We ran r2SCAN+rVV10 on initially clean monoclinic WO3(001) with 5.5 O per nm² each replaced by 2 Cl (lateral cell area of 1.08 nm²) (remark: a rebuilt layer, which a real surface needn't reach; from a provisional projection) and found that its bond-averaged ICOHP before surface treatment for the retained back bonds to oxygen of a raised surface tungsten atom binding 5 added Cl is -7.22 eV and its bond-averaged ICOHP after modification between a lifted surface W bound to 5 added Cl and the O neighbours to which it is still back-bonded is -9.91 eV. When CH2C(CH)CH2* → CH2C(C)CH2* + H* on Al/Ru-terminated RuAl(110) is calculated with harmonic transition-state theory on rev-vdW-DF2 (remark: this method missed its lab check on barriers), the base-10 logarithm of the forward reaction rate constant in s⁻¹ at 200 °C is 7.7, the base-10 logarithm of the forward reaction rate constant in s⁻¹ at 300 °C is 8.6, the base-10 logarithm of the forward reaction rate constant in s⁻¹ at 400 °C is 9.3 and the log10 of the reverse rate constant in s⁻¹ at 300 °C, per site at unit coverages is 7.1. When the reaction SiH3CH3* → CH3* + SiH3* on Si-terminated PtSi(011) (axes b < a < c) precovered with 3.8 CH2CHCH2 per nm² (simulation cell of 1.58 nm² in the surface plane) is calculated with RPBE//rev-vdW-DF2 (remark: the barrier may be too high, as the path starts above the reactants' lowest state), the Ea,rev (from separately adsorbed products) is 3.05 eV, the transition-state energy relative to the gas-phase reactant is 2.71 eV and the transition-state destabilisation relative to the clean surface, both energies referenced to the gas (positive = less stable) is 1.00 eV. When the reaction O-Co(iPr-amd)* + NH3 → O-Co(NH2)* + HiPr-amd (co-reactant's ligand exchange; following O-H* + Co(iPr-amd)2 → O-Co(iPr-amd)* + HiPr-amd; the grafted Co is bonded to one O and one OH of the surface; iPr-amd = N,N'-diisopropylacetamidinato) on low-cristobalite SiO2(101) with 4.9 single silanol groups per square nanometre (1.63 nm² slab cell) is calculated with r2SCAN+rVV10 (remark: the reference surface isn't in its lowest form; the reference surface relaxed to a lower form), the bond distance of the new Co-N bond in the product state is 1.81 Å. We ran optB86b-vdW on r2SCAN geometries on solute Cr atoms in Si3Ti5 [P63/mcm] (chemical potentials bounded by the elemental phases or spontaneous vacancy formation, competing compounds not considered) (remark: not checked against measurements; this route is in doubt) and found that its Ti-rich equilibrium activation enthalpy of interstitial diffusion, with its most stable site as the zero of energy is 1.87 eV and its Si-rich equilibrium activation enthalpy of interstitial diffusion, with its most stable site as the zero of energy is 3.11 eV. When He bound to the N vacancy in MoN [Pnma] (He adjacent to 4 Mo and 3 N) is calculated with DFT-r2SCAN, the minimum He-Mo distance is 1.94 Å, the minimum He-N distance is 2.12 Å and the distance from He to the nearest ideal N lattice site (vacant) is 1.06 Å. We ran transition-state theory with Eckart tunneling on r2SCAN-D4//ωB97X-D3(BJ) on the metathesis reaction SiH3I + BH3 → SiH4 + BH2I in the gas phase (remark: not checked against measurements) and found that its log10 of the high-pressure-limit rate constant (cm³ molecule⁻¹ s⁻¹) at 100 °C is -17.2, its log10 of the high-pressure-limit rate constant (cm³ molecule⁻¹ s⁻¹) at 200 °C is -16.2, its log10 of the high-pressure-limit rate constant (cm³ molecule⁻¹ s⁻¹) at 300 °C is -15.6 and its log10 of the high-pressure-limit rate constant (cm³ molecule⁻¹ s⁻¹) at 400 °C is -15.1. When a C atom (in CH3; bonded to 3 H, and to Pt of the surface) of the adsorbed product of the step InMe3 → InMe2* + Me* on clean Pt(111) surface (adsorption density 0.94 nm⁻²) is calculated with RPBE ΔSCF on r2SCAN+rVV10 geometries (remark: its lab check passed, but had no case like this; the program warned about the relaxation's electronic state; the product may have lower forms), the BE(C 1s) relative to the Fermi edge with single-line experimental calibration is 283.09 eV.